According to PBEsol, W₂Ca₃N₆(101) surface [I4/mmm, tetragonal] (3.8 Å thin film) has a surface energy of 0.99 J/m².
At the HSE06 level, the (110) surface of TaRu [Cmmm] (9.0 Å film) (remark: doubtful: it includes the strain energy of another functional's geometry) shows a surface energy of 2.21 J/m².
According to PET-OMat-S (machine-learned potential), Ag₂BaSiS₂Te₂(100) surface [C2, monoclinic] (10.7 Å thin film) has a surface energy of 0.13 J/m².
At the r2SCAN+SOC level, ScCaSe₂(101̄0) surface [R3̄m, rhombohedral] (4.5 Å thin film) (remark: doubtful: it includes the strain energy of another functional's geometry) shows a surface energy of 0.84 J/m².
According to LDA, the (10-11) surface of ScCo6Ge4Si2 [P6/mmm] (11.2 Å film) (remark: doubtful: it includes the strain energy of another functional's geometry) has a surface energy of 2.13 J/m².
At the r2SCAN level, Ga₃Ru₂Ca(110) surface [Cmcm, orthorhombic] (6.0 Å thin film) shows a surface energy of 1.41 J/m².
According to LDA, NiVGe(010) surface [P2₁/m, monoclinic] (12.1 Å thin film) (remark: doubtful: it includes the strain energy of another functional's geometry) has a surface energy of 2.43 J/m².
According to PBEsol, In₅NP₄(112̄0) surface [R3m, rhombohedral] (4.0 Å thin film) has a surface energy of 0.49 J/m².
At the HSE06 level, the (100) surface of SrPdSb [I41md] (11.2 Å film) (remark: doubtful: it includes the strain energy of another functional's geometry) shows a surface energy of 0.89 J/m².
According to PET-OMat-S (machine-learned potential), AlCoNb(010) surface [Pnma, orthorhombic] (7.7 Å thin film) has a surface energy of 2.03 J/m².
At the HSE12 level, SnLiRbCl₆(112̄0) surface [P312, trigonal] (6.5 Å thin film) (remark: doubtful: it includes the strain energy of another functional's geometry) shows a surface energy of 0.07 J/m².
At the PBEsol level, V₃HfC₄(112̄0) surface [R3̄m, rhombohedral] (4.5 Å thin film) shows a surface energy of 3.46 J/m².
At the HISS+SOC level, Os₂SrO₆(101̄1) surface [P3̄1m, trigonal] (13.6 Å thin film) (remark: doubtful: it includes the strain energy of another functional's geometry) shows a surface energy of 0.37 J/m².
According to HSE06, the (110) surface of Fe5Co3PtNi [P4mm] (7.7 Å film) (remark: doubtful: it includes the strain energy of another functional's geometry) has a surface energy of 2.25 J/m².
At the OFR2 level, Al₃Rh₂Ir(101) surface [P4/mmm, tetragonal] (11.3 Å thin film) (remark: doubtful: it includes the strain energy of another functional's geometry) shows a surface energy of 2.53 J/m².
At the PET-OMat-S (machine-learned potential) level, the (10-10) surface of LiTbSe2 [R-3m] (4.7 Å film) shows a surface energy of 0.55 J/m².
At the HSE06 level, PbMgS₂(100) surface [C2/m, monoclinic] (14.0 Å thin film) shows a surface energy of 0.15 J/m².
At the r2SCAN+SOC level, Zr₈Sc(101̄0) surface [P6/mmm, hexagonal] (22.3 Å thin film) (remark: doubtful: it includes the strain energy of another functional's geometry) shows a surface energy of 1.98 J/m².
According to PBEsol, InZnMg₃(001) surface [C2/m, monoclinic] (9.3 Å thin film) has a surface energy of 0.65 J/m².
According to AM05, rutile MgF₂(110) surface (9.8 Å thin film) has a surface energy of 0.69 J/m².
According to HISS, Al₄GaAsSb₄(112̄0) surface [R3m, rhombohedral] (6.4 Å thin film) (remark: doubtful: it includes the strain energy of another functional's geometry) has a surface energy of 0.70 J/m².
At the SevenNet-0 (machine-learned potential) level, NiCoLaAs₂(100) surface [I4̄m2, tetragonal] (6.1 Å thin film) shows a surface energy of 1.00 J/m².
According to LDA, PdRhHf₄(010) surface [Cmmm, orthorhombic] (10.5 Å thin film) (remark: doubtful: it includes the strain energy of another functional's geometry) has a surface energy of 2.90 J/m².
According to MS0, the (010) surface of Rb2PdO2 [Immm] (12.3 Å film) (remark: doubtful: it includes the strain energy of another functional's geometry) has a surface energy of 0.77 J/m².